We ran mBEEF on V$_{As}^{0}$ (site 7 of 8) in monoclinic In$_{5}$Al$_{3}$As$_{8}$ (Cm) (calculated in a cell of 32 atoms) and found that its theoretical energy gap between occupied and unoccupied states is 0.000 eV.